First-principles data

[r2SCAN+rVV10] orthorhombic osmium ditelluride (Pnnm), (0 1 0) slab, 6.4 Å film: ionization potential (IP) = 5.00 eV
[PBEsol] TlLaCu2Cl6 (R-3): median energy of optical transitions = 7.001 eV
[PBEsol] CaMgPt2Al (I-4m2), (100) surface, 10.2 Å film (remark: doubtful): N(E) within ~0.2 eV of EF = 0.400 states/eV per atom
[HISS] rhombohedral CrRbSe₂ (R3̄m), (112̄0) slab, 7.6 Å film: total magnetic moment per atom = 0.75 μ_B/atom
[PBEsol] BaAuIn3 (I4mm): lowest optical phonon frequency at Γ (imaginary shown as negative) = 44.61 cm^-1
[r2SCAN+D3(BJ)] tetragonal Rh₃Sc₂Y (P4/mmm), iridium substitutional on rhodium (IrRh) (13-fold site), 1 in 12: substitutional energy = -0.10 eV
[PBEsol] In₃ZrHf₂, thin (010)-oriented layer, about 13 Å thick ({110} on the underlying tetragonal axes), with Cd for the outermost In: mean NN distance = 3.047 Å, z_max − z_min of the atomic positions = 10.99 Å, distance from a substituted site to the nearest host atom in the film = 3.089 Å
[PBEsol] Zn₅Sc₄Sr, thin (110)-oriented layer, about 7 Å thick (on the ordered crystal's own axes): N(E) within ~0.2 eV of EF = 0.925 states/eV per atom